1. KLi₂AuO₂ [Imm2]: PBE mean atomic volume 15.9 Å^3/atom
2. Ge3Si3N8 [Imm2], -2.25% biaxial strain in the (001) plane, other dimensions held: PET-MAD-S 1.6 (machine-learned potential) strain energy 19.55 meV atom⁻¹, average in-plane stress (σxx + σyy)/2 (tensile > 0) -16.26 GPa
3. V₅B₂Si [I4/mcm], uniaxially strained by +2.4% along [100]: optB88-vdW computed band gap 0.00 eV
4. TaNbMo₃ [Cm]: PBEsol a-axis lattice constant 10.06 Å, unit-cell parameter b 3.176 Å, c lattice constant 7.097 Å, density 11.56 g/cc, average nearest-neighbor distance 2.734 Å, angle β between the conventional lattice vectors a and c 134.7 °
5. Bi2Sb2Se3STe2 [Cm]: HSE06 (remark: doubtful: it includes the strain energy of another functional's geometry) ΔE relative to the Pm configuration -2.247 meV atom⁻¹
6. GeSiCSn [P3m1], +3.6% uniaxial strain along [0001]: PBE+D3(BJ) N(E) within ~0.2 eV of EF 0.096 states/eV per atom, strain energy 16.30 meV atom⁻¹, tension-positive uniaxial stress 7.299 GPa
7. In₃ScO₆ [R3]: SevenNet-l3i5 (machine-learned potential) compression modulus 156 GPa
8. HfWO₅ [Pmc2₁], at the lattice parameters of TiWO₅: PBEsol (remark: doubtful) conduction-band effective mass 4.04 mₑ
9. NbWS₂Se₂, 2D slab, biaxial strain ε∥ = +1.5%: RPBE (remark: doubtful) electron work function 5.69 eV
10. YAg₄In [F-43m]: PET-OMat-S (machine-learned potential) formation energy per atom -0.26 eV per atom
11. LaLuO₂S [P3m1], (0001) in-plane biaxial strain of +1.5%: PW91 computed minimum direct energy gap 2.718 eV
12. ScAlSiO [R-3m]: LDA computed band gap 0.00 eV